| compound | space group | system | method | remark | result |
|---|---|---|---|---|---|
| monoclinic hafnium(IV) oxide | - | Ti–Mg defect pair (Ti(Hf)–Mg(Hf)), lowest-energy configuration for each charge state | HSE | the pair may not be bound; the supercell may bias an open shell's anisotropy; not checked against measurements | (-2/-3) charge transition level above the VBM at -1.5% hydrostatic volume change 4.447 eV; (-2/-3) charge transition level above the VBM at +1.5% hydrostatic volume change 4.269 eV; defect level E(-2/-3) − E_v, (001) biaxial strain of -2% 4.614 eV; defect level E(-2/-3) − E_v, (001) biaxial strain of +2% 4.151 eV; defect level E(-2/-3) − E_v, uniaxially stressed along [100] to -1% strain 4.412 eV; defect level E(-2/-3) − E_v, uniaxially stressed along [100] to +1% strain 4.284 eV |
| 4H-carborundum | P63mc, #186 | Sc–F defect pair (Sc(Si)–F(C)), lowest-energy configuration for each charge state | r²SCAN | not checked against measurements | lowest eigenvalue of the elastic dipole tensor in charge state 0 (positive for lattice expansion) 3.5 eV; intermediate eigenvalue of the elastic dipole tensor in charge state 0 (positive for lattice expansion) 12.8 eV; largest principal value of the elastic dipole tensor in charge state 0 (positive for lattice expansion) 37.5 eV |
| Si(100)-(2×1):Cl with one Cl per dimer atom | - | etch step (*Si)2(*SiCl)CCl → the surface without it + CCl2(g) (CCl2 leaving, with its neighbour's Cl; C in place of the reacting Si atom), A_cell = 1.18 nm² | rev-vdW-DF2//r2SCAN+rVV10 | r2SCAN+rVV10 missed its lab check on barriers; a spin crossing wasn't calculated; for the first to leave a perfect terrace; the products lie above the transition state; the saddle covers only part of the step | activation energy 4.72 eV |
| titanium at the Σ5 [001](310) symmetrical tilt grain boundary in fcc aluminum | - | segregant areal density 0.99 nm^-2 | r²SCAN | this method missed its lab check | most negative segregation energy among the sites, from the most stable site in bulk Al (negative = attractive) -0.12 eV |
| amorphous In2O3 (a-In2O3) | - | O atom (bonded to 4 In; 3.07 Å from the defect) at an O vacancy (charge 0; the missing O was bonded to 4 In; nearest metals In at 1.7 Å, In at 2.0 Å, In at 2.3 Å, In at 2.7 Å and In at 3.4 Å) | HSE06 on r2SCAN geometries | such values missed their lab check; a learned potential made the glass | C_Q(¹⁷O) 2.78 MHz |
| gaseous Ge(OH)(iPr-amd) | - | name: (N,N'-diisopropylacetamidinato)(hydroxo)germanium | G0W0@ωB97X-D3(BJ)//ωB97X-D3(BJ) | - | ionisation energy of occupied level 13, counted from the highest, degenerate levels grouped 14.4 eV; ionisation energy of occupied level 14, counted from the highest, degenerate levels grouped 14.9 eV; ionisation energy of occupied level 15, counted from the highest, degenerate levels grouped 15.4 eV; ionisation energy of occupied level 16, counted from the highest, degenerate levels grouped 15.7 eV; ionisation energy of occupied level 17, counted from the highest, degenerate levels grouped 16.0 eV; ionisation energy of occupied level 18, counted from the highest, degenerate levels grouped 16.9 eV |
| α-quartz SiO2(0001) with 9.7 geminal silanols per nm² | - | etch step (*O)SiF3 + CH3F(g) → *OCH3 + SiF4(g) (CH3F breaking the last Si-O back bond; once the site has reacted with 1 HF), 1.44 nm² cell | HSE06-D3(BJ)//r2SCAN+rVV10 | not checked against measurements; other bonds change too | relative energy of the separated products (separated reactants = 0) 0.37 eV; relative energy of the adsorbed product state (separated reactants = 0) 0.10 eV |
| low-density a-InGaZnO4 (ρ = 4.75 g/cm³) | - | Ga atom (neighbours O at 1.79, 1.83, 1.89 and 1.94 Å; nearest metal Zn at 2.89 Å; 6.19 Å from the defect) at an O vacancy holding one H (charge 0; as H on metal; the missing O was bonded to 1 Ga and 2 Zn; nearest metals Ga at 1.7 Å, Zn at 2.8 Å, Zn at 2.8 Å, In at 3.0 Å and In at 3.6 Å) | HSE06 on r2SCAN geometries | a learned potential made the glass; this form is never the stable one in HSE06 | spin-up minus spin-down s-electron count in the atomic PAW sphere 0.004 electrons; p-orbital spin population in the atom's PAW sphere 0.004 electrons; local d spin magnetization in the PAW sphere 0.001 electrons |
| breaking of the W-O bond in a cluster model of WO3, WO2(OH)-OWO2OH, on reaction with H3PO4 in the aqueous phase | - | pathway with the entering group first bound to the metal, at 1 M etchant with 6 more explicit waters | PBE0-D3(BJ)/SMD//B3LYP-D4 | this method missed its lab check; the vibrations don't confirm a saddle; the metal has fewer neighbors than in many solids, so may react far more easily than its film; the metal may hold too few waters; ωB97M-V's barriers on metals are below measured ones; forms with a further bridge, which can be much lower, were left out | activation free energy at 25 °C (largest rise from the reactants or any earlier minimum) 37.3 kJ mol⁻¹; per-bond log10 TST rate (rate in s⁻¹) for 1 M etchant at T = 25 °C 6.3 |
| monoclinic zirconium(IV) oxide | - | vacancy–Cl defect pair (Vac(Zr)–Cl(O)), charge -1, at a 3-fold site of O, C1 symmetry, atom: the defect's Cl, with 1 O and 2 Zr as neighbours | HSE06 at r2SCAN's lattice | - | highest single-atom vibrational wavenumber with all other atoms frozen 469 cm-1 |
| clean Ta(110) surface | - | surface Ta atom (bonded to 10 Ta, and to 2 Cl and Ta of the adsorbate; level with the adsorbate-free surface's top heavy atom) beside reacted TaCl5 (split into Cl3Ta (on Ta) and 2 × Cl (on Ta)), surface coverage 0.81 nm⁻² | r2SCAN+rVV10 | other products may be lower | shortest Ta-Ta bond distance 2.74 angstrom; d_max(Ta–Ta) 3.44 angstrom; shortest Ta–Cl_ads bond distance 2.63 angstrom; longest Ta–Cl bond length to the adsorbate 2.66 angstrom; bond distance r(Ta–Ta) to the adsorbate 2.94 angstrom |
| an O vacancy with added N near the interface of amorphous Al2O3 on amorphous InGa3Zn2O8 | - | 5.2 Å into the amorphous Al2O3 from interface 1 | HISS | one site in one model; a metastable level in HSE06; includes a wider rearrangement of the stack; the same calculation in HSE06 missed its lab check | trap energy E_T − E_V for the +4/+3 transition, with respect to the a-InGa3Zn2O8 valence band 1.40 eV; trap energy E_T − E_V for the +3/+2 transition, with respect to the a-InGa3Zn2O8 valence band 2.52 eV; trap energy E_T − E_V for the +2/+1 transition, with respect to the a-InGa3Zn2O8 valence band 2.31 eV |